Computed values

Within DFT (r2SCAN), Cu solute at the Σ3 (111)[1-10] STGB in fcc Rh (Rh substitutional site, 2.2 Å off the boundary plane, 1 solute/0.75 nm²) (remark: this method missed its lab check) is found to have a segregation energy from a substitutional site in bulk Rh (negative if bound) of -0.08 eV. the second transition state in the aqueous oxidation of the Si-Si bond of Si(OSiH3)(SiH3)2-SiH3 (a cluster model of silicon under its native oxide) by H2O2 (3 further explicit waters, etchant at 1 mol/L, multistep oxidation; at this point: Si-O forms, Si-Si breaks, O-O breaks and H transfer) was studied in ωB97M-V/SMD//B3LYP-D4, where its Si-Si Wiberg bond order (bond to the leaving group) equals 0.64, its intrinsic atomic orbital charge on the central Si equals 0.74 e and its intrinsic atomic orbital charge on the leaving Si equals 0.27 e. Within a collision-limit estimate on PBE0-D3(BJ), the gas-phase reaction Zr(SiH3)(NMe2)3 → Zr(NMe2)3 + SiH3 (remark: not checked against measurements) is found to have a log10 of an upper bound on the high-pressure rate constant in s⁻¹ (200 °C) of -11.8, a log10 of an upper bound on the high-pressure rate constant in s⁻¹ (300 °C) of -6.6 and a log10 of an upper bound on the high-pressure rate constant in s⁻¹ (400 °C) of -2.9. Within rev-vdW-DF2, N(CH₃)₂ on the (111) surface of iridium precovered with 9.7 fluorine atoms per nm² (1.03 nm² of surface per periodic cell) is found to have a net Bader charge on the adsorbate of 0.13 e, a work function change on adsorption of -1.14 eV and a highest harmonic wavenumber of the adsorbate of 3030 cm-1. Within DFT (PBEsol), polar orthorhombic (Pca21) ZrO2 with Y on 6.25% of the cation sites and Ta on 6.25% of the cation sites ((001) film at -2% biaxial strain, one quasi-random Zr28Y2Ta2O64 cell, lowest unconstrained path found for polarization reversal in 32 formula units) (remark: not checked against measurements) is found to have a switching barrier of 29.8 meV per formula unit. Within r²SCAN ΔSCF, a vacancy of Si in ZrSiO4 (I41/amd) (charge -4, atom: Si with 4 O at 1.62 to 1.63 Å, 3.6 Å from the defect) (remark: such values missed their lab check; the frozen core may make Si's shifts 10 to 20% too large) is found to have a core-level Si 2p binding-energy shift (relative to the perfect crystal) of -0.98 eV, an initial-state part of the Si 2p shift (relative to the perfect crystal) of -0.98 eV and a final-state (screening) part of the Si 2p shift (relative to the perfect crystal) of 0.00 eV. Within hybrid DFT (HSE06), a C–vacancy defect pair (C(Al)–V(O)) in alpha-aluminium oxide (No. 167) (charge 0, spin 1/2, about C1 symmetry, nucleus: Al with 6 O at 1.82 to 2.01 Å, 2.9 Å from the atom with the most spin) (remark: this charge is never the stable one; the isotropic part lacks core polarization) is found to have a principal ²⁷Al hyperfine value (smallest in size) of 13.1 MHz, a principal ²⁷Al hyperfine value (middle in size) of 13.5 MHz and a principal ²⁷Al hyperfine value (largest in size) of 18.3 MHz. The reaction H* + H* → H2(g) (recombinative desorption) at two neighbouring top atoms (Ge-H and Ge-H) on H-passivated Ge(111) (cell cross-section 1.25 nm² parallel to the surface) was studied in rev-vdW-DF2//r²SCAN+rVV10 (remark: not checked against measurements), where its reaction energy (to the separated products) equals 1.17 eV, its reaction energy (to the adsorbed products, before desorption) equals 1.38 eV and its desorption energy of the gaseous product equals -0.21 eV.